Computed values

Crystal, System, Functional, Remark, Result
amorphous Al₂O₃ surface with an OH density of 7.2 nm⁻², "reaction Mo(CO)6 → Mo(CO)5* + CO at a full inhibitor layer of 1,2,4-triazole (bound by triazole + OH* → C2H2N3* + H2O; 2.7 per nm²), less one molecule per cell,, cell footprint 1.11 nm², gas pressure set to 10 Pa", transition-state theory on rev-vdW-DF2//r2SCAN+rVV10, not checked against measurements; one patch of a glass that a learned potential made; the slab has a lower form; with estimated vibrations, "activation energy of the reaction from the adsorbed state, from the local Arrhenius slope at 250 °C 1.22 eV; log10 k_fwd (k_fwd in s⁻¹, adsorbed reactant) at 250 °C 0.6; lg(k_rev/s⁻¹), T = 250 °C 7.8; log10 γ (γ = reaction probability per collision) at 250 °C -12.4"
bare Cu(111) slab, "reaction HfCp(NMe2)3 → C11H22HfN3* + H* (by C-H scission; HfCp(NMe2)3 = (cyclopentadienyl)tris(dimethylamido)hafnium) at a full inhibitor layer of benzenethiol (bound by PhSH → C6H5S* + ½ H2; 5.4 per nm²), less one molecule per cell,, cell footprint 1.48 nm², gas pressure set to 10 Pa", transition-state theory on r2SCAN+rVV10, "not checked against measurements; a higher saddle may lie on the way; a surface atom is drawn up, over an unknown barrier; an unconfirmed saddle; with estimated vibrations", "activation energy of the reaction from the adsorbed state, from the local Arrhenius slope at 250 °C 2.88 eV; log10 of the prefactor of the reaction from the adsorbed state in s⁻¹ at 250 °C 12.7; log10 k_fwd (k_fwd in s⁻¹, adsorbed reactant) at 250 °C -15.0; log10 γ (γ = reaction probability per collision) at 250 °C -28.6"
"bare cubic TaN(100), distorted", "reaction HfI4 → HfI3* + I*, cell footprint 1.54 nm², gas pressure set to 10 Pa", transition-state theory on rev-vdW-DF2//r2SCAN+rVV10, this method missed its lab check on sticking probabilities; its electronic state is in doubt; the ideal slab's distortion is peculiar to this cell, "activation energy of the reaction from the adsorbed state, from the local Arrhenius slope at 250 °C 0.70 eV; log10 k_fwd (k_fwd in s⁻¹, adsorbed reactant) at 250 °C 6.2"
bare Ru(0001) slab, "reaction Hf(MeCp)2Me(OMe) → C14H19HfO* + H* (by C-H scission; Hf(MeCp)2Me(OMe) = methoxo(methyl)bis(methylcyclopentadienyl)hafnium) at a full inhibitor layer of bis(dimethylamino)dimethylsilane (bound by SiMe2(NMe2)2 → SiC6H17N2* + ½ H2; 1.9 per nm²), less one molecule per cell,, cell footprint 1.57 nm², gas pressure set to 10 Pa", transition-state theory on r2SCAN+rVV10, not checked against measurements; with estimated vibrations, "activation energy of the reaction from the adsorbed state, from the local Arrhenius slope at 250 °C 0.52 eV; log10 of the prefactor of the reaction from the adsorbed state in s⁻¹ at 250 °C 13.1; log10 k_fwd (k_fwd in s⁻¹, adsorbed reactant) at 250 °C 8.1; lg(k_rev/s⁻¹), T = 250 °C 5.4; log10 γ (γ = reaction probability per collision) at 250 °C 0.0"
amorphous SiO2 with 4.1 OH per nm², "reaction O-H* + Ge2H6 → O-GeH2(GeH3)* + H2, 1.45 nm² cell, gas at 10 Pa", transition-state theory on optB88-vdW//r2SCAN+rVV10, r2SCAN+rVV10 missed its lab check on sticking probabilities; one patch of a glass that a learned potential made; the slab has a lower form, "activation energy of the reaction from the adsorbed state, from the local Arrhenius slope at 250 °C 1.61 eV; log10 k_fwd (k_fwd in s⁻¹, adsorbed reactant) at 250 °C -3.8; lg(k_rev/s⁻¹), T = 250 °C -5.4; log10 γ (γ = reaction probability per collision) at 250 °C -13.6"
amorphous WO₃ with 4.1 × 10¹⁴ OH/cm² (model of W native oxide), "reaction O-H* + HfCl4 → O-HfCl3* + HCl at a full inhibitor layer of bis(dimethylamino)dimethylsilane (bound by SiMe2(NMe2)2 + 2 H* → SiC4H13N* + C2H7N; 2.0 per nm²), less one molecule per cell,, cell footprint 1.46 nm², gas pressure set to 10 Pa", transition-state theory on optB88-vdW//r2SCAN+rVV10, not checked against measurements; an unconfirmed saddle; one patch of a glass that a learned potential made; with estimated vibrations, "activation energy of the reaction from the adsorbed state, from the local Arrhenius slope at 250 °C 0.62 eV; log10 k_fwd (k_fwd in s⁻¹, adsorbed reactant) at 250 °C 7.2; lg(k_rev/s⁻¹), T = 250 °C 6.0; log10 γ (γ = reaction probability per collision) at 250 °C 0.0"
bare W(110) slab, "reaction WCl5 → WCl4* + Cl* at a full inhibitor layer of (dimethylamino)trimethylsilane (bound by SiMe3(NMe2) → SiC5H14N* + ½ H2; 2.0 per nm²), less one molecule per cell,, cell footprint 1.48 nm², gas pressure set to 10 Pa", transition-state theory on rev-vdW-DF2//r2SCAN+rVV10, "not checked against measurements; from a constrained structure, not a true saddle; with estimated vibrations", "activation energy of the reaction from the adsorbed state, from the local Arrhenius slope at 400 °C 0.25 eV; log10 k_fwd (k_fwd in s⁻¹, adsorbed reactant) at 400 °C 11.3; lg(rf / s⁻¹) per site, reverse reaction excluded, T = 400 °C 4.0"
Cl-covered Si₀.₅Ge₀.₅(100)-(2×1) in which both atoms of every dimer carry one Cl each, "reaction Cl* + SiH3Me → H* + SiH2MeCl (SiH3Me = methylsilane), cell footprint 1.22 nm², gas pressure set to 10 Pa", transition-state theory on optB88-vdW//r2SCAN+rVV10, r2SCAN+rVV10 missed its lab check on sticking probabilities; one random arrangement of the alloy, "activation energy of the reaction from the adsorbed state, from the local Arrhenius slope at 250 °C 1.12 eV; log10 k_fwd (k_fwd in s⁻¹, adsorbed reactant) at 250 °C 0.2; lg(k_rev/s⁻¹), T = 250 °C 0.8; log10 γ (γ = reaction probability per collision) at 250 °C -12.7"
amorphous InGaZnO₄ surface with an OH density of 6.9 nm⁻², "reaction [C6H6N]* + HfCl4 → Cl* + [C6H6N]HfCl3 at a full inhibitor layer of aniline (bound by aniline + OH* → C6H6N* + H2O; 4.3 per nm²), less one molecule per cell,, cell footprint 1.16 nm², gas pressure set to 10 Pa", transition-state theory on rev-vdW-DF2//r2SCAN+rVV10, "not checked against measurements; from a constrained structure, not a true saddle; one patch of a glass that a learned potential made; the slab has a lower form; with estimated vibrations", "activation energy of the reaction from the adsorbed state, from the local Arrhenius slope at 250 °C 1.00 eV; log10 k_fwd (k_fwd in s⁻¹, adsorbed reactant) at 250 °C 3.5; lg(k_rev/s⁻¹), T = 250 °C 10.5; log10 γ (γ = reaction probability per collision) at 250 °C -5.5"
amorphous HfO₂ surface with an OH density of 6.7 nm⁻², "reaction O-[C6H15Si]* + HfCp(NMe2)3 → O-Hf(C5H5)(NMe2)2* + [C6H15Si]NMe2 (HfCp(NMe2)3 = (cyclopentadienyl)tris(dimethylamido)hafnium) at a full inhibitor layer of butyl(dimethylamino)dimethylsilane (bound by SiMe2(nBu)(NMe2) + H* → SiC6H15* + C2H7N; 2.5 per nm²), cell footprint 1.19 nm², gas pressure set to 10 Pa", transition-state theory on ωB97M-V//r2SCAN+rVV10, "not checked against measurements; from a constrained structure, not a true saddle; one patch of a glass that a learned potential made; with estimated vibrations", "activation energy of the reaction from the adsorbed state, from the local Arrhenius slope at 250 °C 4.08 eV; log10 k_fwd (k_fwd in s⁻¹, adsorbed reactant) at 250 °C -31.3; log10 γ (γ = reaction probability per collision) at 250 °C -43.0"
a-Si₃N₄ with an areal density of 4.3 per nm² for NH₂ and 4.3 per nm² for NH, "reaction N-H* + HfCl4 → N-HfCl3* + HCl at a full inhibitor layer of benzenethiol (bound by PhSH + NH2* → C6H5S* + NH3; 3.4 per nm²), less one molecule per cell,, cell footprint 1.16 nm², gas pressure set to 10 Pa", transition-state theory on HSE06-D3(BJ)//r2SCAN+rVV10, not checked against measurements; its edge-sharing tetrahedra may be unusually reactive; one patch of a glass that a learned potential made; the slab has a lower form; with estimated vibrations, "activation energy of the reaction from the adsorbed state, from the local Arrhenius slope at 250 °C 1.51 eV; log10 k_fwd (k_fwd in s⁻¹, adsorbed reactant) at 250 °C -1.4; lg(k_rev/s⁻¹), T = 250 °C 6.8; −kB d ln k_des/d(1/T) of the gaseous product at 250 °C 0.38 eV; log10 of the rate coefficient for desorption of the gaseous product in s⁻¹ at 250 °C 12.1; log10 γ (γ = reaction probability per collision) at 250 °C -5.2"
"hydroxylated m-ZrO₂(-111), bridging OH coverage 4.5 nm⁻²", "reaction [C4H11O3P]* + Ru(tmm)(CO)3 → [C4H11O3P]Ru(tmm)(CO)2* + CO (Ru(tmm)(CO)3 = tricarbonyl(trimethylenemethane)ruthenium) at a full inhibitor layer of butylphosphonic acid (bound by BuPO3H2 + OH* → PC4H10O3* + H2O; 4.5 per nm²), less one molecule per cell,, cell footprint 1.33 nm², gas pressure set to 10 Pa", transition-state theory on ωB97M-V//r2SCAN+rVV10, "not checked against measurements; from a constrained structure, not a true saddle; the reference layer relaxed to a lower form; with estimated vibrations", "activation energy of the reaction from the adsorbed state, from the local Arrhenius slope at 250 °C 2.34 eV; log10 k_fwd (k_fwd in s⁻¹, adsorbed reactant) at 250 °C -9.3; lg(k_rev/s⁻¹), T = 250 °C 4.6; log10 γ (γ = reaction probability per collision) at 250 °C -21.5"